DFT results

orthorhombic Y4SnCBi (Cmcm) by r²SCAN -> Bi quadrupolar coupling constant C_Q (absolute value) 177 MHz, highest Bi NQR frequency 29.5 MHz
Cs2UI2Br4 (I4/mmm) by r²SCAN+U -> I quadrupolar coupling constant C_Q (absolute value) 174 MHz, highest I NQR frequency 52.2 MHz, electric field gradient (EFG) V_zz at bromine nuclei 5.85 ×10²¹ V/m², bromine electric field gradient (EFG) asymmetry parameter 0.35, Br quadrupolar coupling constant C_Q (absolute value) 43.7 MHz, highest Br NQR frequency 22.3 MHz
TlSe-type InGaSe2 (I4/mcm) by r²SCAN+rVV10 -> Ga quadrupolar coupling constant C_Q (absolute value) 1.07 MHz, highest Ga NQR frequency 0.536 MHz, electric field gradient (EFG) V_zz at selenium nuclei -12.0 ×10²¹ V/m², selenium electric field gradient (EFG) asymmetry parameter 0.04
monoclinic RbCrUO6 (P21/c) by r²SCAN+U -> Cr quadrupolar coupling constant C_Q (absolute value) 38.0 MHz, highest Cr NQR frequency 19.0 MHz
NbV8Al2 (C2/m) by r²SCAN -> Al quadrupolar coupling constant C_Q (absolute value) 4.72 MHz, highest Al NQR frequency 1.39 MHz
tetragonal CaAc2InN (P4/mmm) by r²SCAN+rVV10 -> N quadrupolar coupling constant C_Q (absolute value) 0.985 MHz, highest N NQR frequency 0.738 MHz
tetragonal Zr4InSn (P4/mcc) by r²SCAN -> In quadrupolar coupling constant C_Q (absolute value) 197 MHz, highest In NQR frequency 32.9 MHz, electric field gradient (EFG) V_zz at tin nuclei 19.0 ×10²¹ V/m², tin electric field gradient (EFG) asymmetry parameter 0.00
tetragonal Cs2NiBrCl6 (I4/mmm) by r²SCAN+U+rVV10 -> Ni quadrupolar coupling constant C_Q (absolute value) 50.9 MHz, highest Ni NQR frequency 25.4 MHz, electric field gradient (EFG) V_zz at bromine nuclei 117 ×10²¹ V/m², bromine electric field gradient (EFG) asymmetry parameter 0.00, Br quadrupolar coupling constant C_Q (absolute value) 876 MHz, highest Br NQR frequency 438 MHz
orthorhombic CsKMgH4 (Cmcm) by r²SCAN -> K quadrupolar coupling constant C_Q (absolute value) 1.21 MHz, highest K NQR frequency 0.612 MHz, electric field gradient (EFG) V_zz at magnesium nuclei -1.57 ×10²¹ V/m², magnesium electric field gradient (EFG) asymmetry parameter 0.00, Mg quadrupolar coupling constant C_Q (absolute value) 7.56 MHz, highest Mg NQR frequency 2.27 MHz
BaCo(PO4)2 (R-3) by r²SCAN+U -> Co quadrupolar coupling constant C_Q (absolute value) 124 MHz, highest Co NQR frequency 26.5 MHz, electric field gradient (EFG) V_zz at phosphorus nuclei -1.43 ×10²¹ V/m², phosphorus electric field gradient (EFG) asymmetry parameter 0.00
ScCoAl (Pnma) by r²SCAN -> Co quadrupolar coupling constant C_Q (absolute value) 22.2 MHz, highest Co NQR frequency 4.59 MHz, electric field gradient (EFG) V_zz at aluminum nuclei 2.37 ×10²¹ V/m², aluminum electric field gradient (EFG) asymmetry parameter 0.21, Al quadrupolar coupling constant C_Q (absolute value) 8.42 MHz, highest Al NQR frequency 2.50 MHz
monoclinic CsLiLaCl5 (C2/c) by r²SCAN+rVV10 -> Li quadrupolar coupling constant C_Q (absolute value) 0.035 MHz, highest Li NQR frequency 0.019 MHz, electric field gradient (EFG) V_zz at lanthanum nuclei -5.04 ×10²¹ V/m², lanthanum electric field gradient (EFG) asymmetry parameter 0.64, La quadrupolar coupling constant C_Q (absolute value) 25.1 MHz, highest La NQR frequency 5.15 MHz
orthorhombic MoFe14Al (Cmmm) by r²SCAN -> Al quadrupolar coupling constant C_Q (absolute value) 2.23 MHz, highest Al NQR frequency 0.622 MHz
rhombohedral MgPo(BO3)2 (R-3) by r²SCAN -> B quadrupolar coupling constant C_Q (absolute value) 2.67 MHz, highest B NQR frequency 1.33 MHz, electric field gradient (EFG) V_zz at polonium nuclei -6.80 ×10²¹ V/m², polonium electric field gradient (EFG) asymmetry parameter 0.00, electric field gradient (EFG) V_zz at oxygen nuclei -7.03 ×10²¹ V/m², oxygen electric field gradient (EFG) asymmetry parameter 0.70
SrLa2Ta2N6 (I4/mmm) by r²SCAN -> La quadrupolar coupling constant C_Q (absolute value) 73.7 MHz, highest La NQR frequency 15.8 MHz, electric field gradient (EFG) V_zz at tantalum nuclei 53.2 ×10²¹ V/m², tantalum electric field gradient (EFG) asymmetry parameter 0.00, Ta quadrupolar coupling constant C_Q (absolute value) 4075 MHz, highest Ta NQR frequency 873 MHz
cubic Cu3B7O13I (F-43c) by r²SCAN+U -> I quadrupolar coupling constant C_Q (absolute value) 0.453 MHz, highest I NQR frequency 0.136 MHz